DFT results

orthorhombic Rh2Sr3Ge7 (No. 65); r²SCAN; interband part of Im ε(ω) at a photon energy of 3 eV: 11; interband part of Im ε(ω) at a photon energy of 5 eV: 6.6
orthorhombic RuNi3Ge2 (No. 26); r²SCAN; interband part of Im ε(ω) at a photon energy of 3 eV: 13; interband part of Im ε(ω) at a photon energy of 5 eV: 9.7
tetragonal PtIr2La4 (No. 122); r²SCAN; interband part of Im ε(ω) at a photon energy of 0.5 eV: 76; interband part of Im ε(ω) at a photon energy of 0.75 eV: 50; interband part of Im ε(ω) at a photon energy of 1 eV: 39; interband part of Im ε(ω) at a photon energy of 1.25 eV: 35; interband part of Im ε(ω) at a photon energy of 1.5 eV: 25; interband part of Im ε(ω) at a photon energy of 2 eV: 12
monoclinic V2SrSbO8 (No. 12); r2SCAN+U; interband part of Im ε(ω) at a photon energy of 3 eV: 0.21; interband part of Im ε(ω) at a photon energy of 5 eV: 4.9
orthorhombic Pd4Sc5Si6 (No. 71); r²SCAN; interband part of Im ε(ω) at a photon energy of 3 eV: 15; interband part of Im ε(ω) at a photon energy of 5 eV: 8.5
tetragonal MnSrAs2 (No. 129); r²SCAN; interband part of Im ε(ω) at a photon energy of 0.5 eV: 27; interband part of Im ε(ω) at a photon energy of 0.75 eV: 11; interband part of Im ε(ω) at a photon energy of 1 eV: 4.8; interband part of Im ε(ω) at a photon energy of 1.25 eV: 4.3; interband part of Im ε(ω) at a photon energy of 1.5 eV: 3.9; interband part of Im ε(ω) at a photon energy of 2 eV: 5.4
rhombohedral YLaPS (No. 160); r²SCAN; interband part of Im ε(ω) at a photon energy of 3 eV: 5.4; interband part of Im ε(ω) at a photon energy of 5 eV: 7.5
orthorhombic ZnAuLa2 (No. 51); r²SCAN; interband part of Im ε(ω) at a photon energy of 0.5 eV: 76; interband part of Im ε(ω) at a photon energy of 0.75 eV: 40; interband part of Im ε(ω) at a photon energy of 1 eV: 28; interband part of Im ε(ω) at a photon energy of 1.25 eV: 26; interband part of Im ε(ω) at a photon energy of 1.5 eV: 21; interband part of Im ε(ω) at a photon energy of 2 eV: 20
tetragonal InPd2Yb2 (No. 127); r²SCAN; interband part of Im ε(ω) at a photon energy of 0.5 eV: 111; interband part of Im ε(ω) at a photon energy of 0.75 eV: 79; interband part of Im ε(ω) at a photon energy of 1 eV: 42; interband part of Im ε(ω) at a photon energy of 1.25 eV: 31; interband part of Im ε(ω) at a photon energy of 1.5 eV: 22; interband part of Im ε(ω) at a photon energy of 2 eV: 15
orthorhombic PtNi (No. 59); r²SCAN; interband part of Im ε(ω) at a photon energy of 3 eV: 12; interband part of Im ε(ω) at a photon energy of 5 eV: 5.2
tetragonal CuScAs2 (No. 139); r²SCAN; interband part of Im ε(ω) at a photon energy of 0.5 eV: 10; interband part of Im ε(ω) at a photon energy of 0.75 eV: 20; interband part of Im ε(ω) at a photon energy of 1 eV: 20; interband part of Im ε(ω) at a photon energy of 1.25 eV: 22; interband part of Im ε(ω) at a photon energy of 1.5 eV: 21; interband part of Im ε(ω) at a photon energy of 2 eV: 21
C15 LaPt2 (Fd-3m); r²SCAN; interband part of Im ε(ω) at a photon energy of 0.5 eV: 75; interband part of Im ε(ω) at a photon energy of 0.75 eV: 55; interband part of Im ε(ω) at a photon energy of 1 eV: 50; interband part of Im ε(ω) at a photon energy of 1.25 eV: 29; interband part of Im ε(ω) at a photon energy of 1.5 eV: 28; interband part of Im ε(ω) at a photon energy of 2 eV: 23